crystal  symmetry  functional  cell volume per atom [Å³ per atom]
ZrLiAg  P4/nmm, #129  HSE06  19